Computed values

Q: What does ωB97M-V//r2SCAN+rVV10 give for MoO2Cl2 adsorbed on chlorinated monoclinic HfO2(-111), with 2.3 terminal Cl and 6.9 bridging Cl per nm² (1.31 nm² cell) (remark: not checked against measurements; includes the strain of a crowded layer)?
A: The energy change on adsorption of the intact molecule (negative if bound) is -0.52 eV.